Simulation summary

ZnScZr2N2(10-10) slab (P6_3/mmc, hexagonal) / r2SCAN meta-GGA / surface energy: 1.4 J/m2
Li3Ta8Ir8Al3Sn5(100) slab (Cm, monoclinic) / r2SCAN meta-GGA (remark: may be polar) / surface energy: 2.2 J/m2
ZnIn10Al8SiP20(12-1) slab (P1, triclinic) / r2SCAN+rVV10 / surface energy: 1.0 J/m2
SrCa3Lu8O16(30-2) slab (Pm, monoclinic) / r2SCAN meta-GGA / surface energy: 1.3 J/m2
LaZnSbO (P4/nmm), (102) surface / r2SCAN+rVV10 / surface energy: 0.7 J/m2
LiAg23RuSb7O32 (C2), (110) surface / r2SCAN meta-GGA (remark: may be polar) / surface energy: 0.7 J/m2
CuGe6Te7(0001) slab (R-3, rhombohedral) / r2SCAN+rVV10 / surface energy: 0.2 J/m2
Ag4GaTa3O12(21-31) slab (R-3, rhombohedral) / r2SCAN meta-GGA / surface energy: 1.0 J/m2
V5Mn4Fe2 (I4/mmm), (105) surface / r2SCAN meta-GGA / surface energy: 2.5 J/m2
ScAl3O6(01-15) slab (R3, rhombohedral) / r2SCAN meta-GGA / surface energy: 1.9 J/m2
LiMgAl2(111) slab (I4/mmm, tetragonal) / r2SCAN meta-GGA / surface energy: 0.8 J/m2
Ca11LaCd10As9Se9(113) slab (Cm, monoclinic) / r2SCAN+rVV10 / surface energy: 0.8 J/m2
germanium selenide(0001) slab (R-3m, rhombohedral) / r2SCAN+D4 / surface energy: 0.1 J/m2
Y9Hf10N20(012) slab (P-1, triclinic) / r2SCAN meta-GGA / surface energy: 1.4 J/m2
ScPd2 (I4/mmm), (112) surface / r2SCAN meta-GGA / surface energy: 1.4 J/m2
Ba3Fe2TiO8 (P4/mmm), (110) surface / r2SCAN+U / surface energy: 0.9 J/m2
Cu6GaGe (P4/mmm), (111) surface / r2SCAN meta-GGA / surface energy: 1.3 J/m2
Lu5CdSc5SiO18 (Pc), (010) surface / r2SCAN meta-GGA / surface energy: 1.6 J/m2
Y3Ru2In (Cmcm), (010) surface / r2SCAN+rVV10 / surface energy: 1.4 J/m2
Cu15TaNb4S20(100) slab (P-42m, tetragonal) / r2SCAN meta-GGA (remark: may be polar) / surface energy: 0.6 J/m2
ZnRh4O8(100) slab (Imm2, orthorhombic) / r2SCAN meta-GGA / surface energy: 1.0 J/m2
ordered Cd0.5Zn0.5Te(110) slab (I-42d, tetragonal) / r2SCAN meta-GGA / surface energy: 0.3 J/m2
Nb4O5 (P42/nmc), (111) surface / r2SCAN+rVV10 / surface energy: 2.2 J/m2
Hf2Zr2Tl2C3(0001) slab (P-3m1, trigonal) / r2SCAN meta-GGA / surface energy: 0.4 J/m2
Cr3Mo2O12(100) slab (Pbcn, orthorhombic) / r2SCAN meta-GGA / surface energy: 0.7 J/m2
wurtzite zinc oxide(11-20) slab (P6_3mc, hexagonal) / r2SCAN meta-GGA / surface energy: 1.2 J/m2
Hg2SiTe4(112) slab (I-4, tetragonal) / r2SCAN+rVV10 / surface energy: 0.4 J/m2
Na9Ag3BiNb3O16 (R3m), (12-32) surface / r2SCAN meta-GGA (remark: may be polar) / surface energy: 0.6 J/m2
LiTi4S8 (F-43m), (100) surface / DFT (PBEsol) / surface energy: 0.3 J/m2
spinel cadmium thioaluminate(110) slab / r2SCAN+rVV10 (remark: may be polar) / surface energy: 0.8 J/m2
MgNi4Th6N11(001) slab (Immm, orthorhombic) / r2SCAN+rVV10 / surface energy: 1.3 J/m2
GaAsSe3(10-11) slab (P3m1, trigonal) / r2SCAN+rVV10 (remark: perhaps lowered by a distortion) / surface energy: 0.4 J/m2